{"formula": "W6ZnSiTe6", "sg": "P-6", "case": "constrained to the W6ZnSiSe6 lattice", "xc": "PBE", "⟨dNN⟩ [angstrom]": 2.769, "mean distance d_avg of the 6 nearest atoms from the Te site [angstrom]": 2.880}
{"formula": "otavite (CdCO3)", "case": "(10-10) in-plane biaxial strain of -3.6%, no out-of-plane cell relaxation", "xc": "PBE", "⟨dNN⟩ [angstrom]": 1.486, "shortest C nearest-neighbour distance [angstrom]": 1.292, "largest C–ligand distance in the first coordination shell [angstrom]": 1.293}
{"formula": "ordered ZnS0.6Se0.4", "sg": "R3m", "case": "sheared by +1.5% between the [11-20] and [1-100] axes", "xc": "PBEsol", "⟨dNN⟩ [angstrom]": 2.349, "shortest S nearest-neighbour distance [angstrom]": 2.315, "largest S–ligand distance in the first coordination shell [angstrom]": 2.354}
{"formula": "Ag3CuIn2Sn2", "sg": "Pm", "case": "(100) in-plane biaxial strain of +2.4%, no out-of-plane cell relaxation", "xc": "PBE", "⟨dNN⟩ [angstrom]": 2.827, "shortest Sn nearest-neighbour distance [angstrom]": 2.786, "largest Sn–ligand distance in the first coordination shell [angstrom]": 3.770}
{"formula": "ordered Sc0.25In0.25Al0.5N", "sg": "I-4", "case": "(001) in-plane biaxial strain of -3%, no out-of-plane cell relaxation", "xc": "PBEsol", "⟨dNN⟩ [angstrom]": 1.918, "shortest In nearest-neighbour distance [angstrom]": 2.116, "largest In–ligand distance in the first coordination shell [angstrom]": 2.116}
{"formula": "Ga3Sb2N", "case": "isolated sheet", "xc": "PBEsol", "⟨dNN⟩ [angstrom]": 2.079, "thickness between the outermost atoms [angstrom]": 0.000, "a [angstrom]": 6.870, "mean distance d_avg of the 3 nearest atoms from the Sb site [angstrom]": 2.540}
{"formula": "GaAl5P5Sb", "sg": "Cm", "case": "constrained to the GaAl5P5As lattice", "xc": "PBE", "⟨dNN⟩ [angstrom]": 2.372, "mean distance d_avg of the 4 nearest atoms from the Sb site [angstrom]": 2.570}
{"formula": "WZrS2Te2", "sg": "Pm", "case": "constrained to the WMoS2Te2 lattice", "xc": "PBE+D3(BJ)", "⟨dNN⟩ [angstrom]": 2.567, "mean distance d_avg of the 3 nearest atoms from the Zr site [angstrom]": 2.491}
{"formula": "V3S4", "sg": "P63/m", "case": "+1.6% uniaxial strain along [11-20], other dimensions held", "xc": "r2SCAN", "⟨dNN⟩ [angstrom]": 2.335, "shortest S nearest-neighbour distance [angstrom]": 2.315, "largest S–ligand distance in the first coordination shell [angstrom]": 2.573}
{"formula": "ordered W0.5Mo0.5O3", "case": "isolated sheet, -1% in-plane biaxial strain", "xc": "r2SCAN", "⟨dNN⟩ [angstrom]": 1.774, "thickness between the outermost atoms [angstrom]": 6.416, "shortest Mo nearest-neighbour distance [angstrom]": 1.669, "largest Mo–ligand distance in the first coordination shell [angstrom]": 2.056}
{"formula": "Cs3Bi", "sg": "Fm-3m", "case": "constrained to the Cs3Sb lattice", "xc": "r2SCAN", "⟨dNN⟩ [angstrom]": 3.992, "mean distance d_avg of the 8 nearest atoms from the Bi site [angstrom]": 3.992}
{"formula": "rutile ZnF2", "sg": "P42/mnm", "case": "+2.25% shear strain between [001] and [100]", "xc": "PBE", "⟨dNN⟩ [angstrom]": 2.058, "shortest F nearest-neighbour distance [angstrom]": 2.058, "largest F–ligand distance in the first coordination shell [angstrom]": 2.082}